rSCAN run on Mg2ScCu (P4mm, No. 99) finished: formation energy = -0.12 eV/atom
WC run on Ca2PdAu (P21/m), (010) surface, 4.5 Å film finished: electron work function = 2.66 eV
rVV10 run on ZrNbTe4 (C2/m, No. 12), neutral point defect V_Zr, 36-site supercell finished: mean density of states in a window of roughly ±0.4 eV centred on EF = 0.552 states/eV per atom
HSE06 hybrid DFT run on Ta2VO6 (P-31m), (11-20) surface, 10.3 Å film finished: EA = 3.83 eV
r2SCAN meta-GGA run on Y4BiTe3 (I4/mmm, No. 139), (100) face, film thickness 9.2 Å finished: E_surf = 0.43 J/m2
r2SCAN meta-GGA run on LiBaGaP2 (C2/m, No. 12), (100) face, film thickness 10.8 Å finished: EA = 2.53 eV
r2SCAN meta-GGA run on LaIr2In2 (I4/mmm, No. 139), (100) face, film thickness 8.6 Å finished: average distance from each atom to its closest neighbor = 2.671 Å, height difference between the highest and lowest nuclei in the film = 6.881 Å, closest atom–atom distance = 2.417 Å
r2SCAN meta-GGA run on Hf2NiSi2 (P4/mbm, No. 127) finished: formation energy = -0.78 eV/atom
r²SCAN+SOC run on TaNbPdS6 (Cm, No. 8) finished: computed band gap = 0.00 eV
DFT (PBEsol) run on LaRuCo2 (R3m, No. 160), (11-20) face, film thickness 8.3 Å finished: mean density of states in a window of roughly ±0.2 eV centred on EF = 1.260 states/eV per atom, spin polarization near the Fermi level = -51.25 %, maximum local spin moment = 1.267 μB
HSE06 hybrid DFT run on Sc4CNO2 (I4/mmm) finished: mean density of states in a window of roughly ±0.2 eV centred on EF = 0.152 states/eV per atom
DFT (PBEsol) run on Sc6AsS5 (C2/m, No. 12) finished: Debye temperature ΘD from the average sound velocity = 493.2 K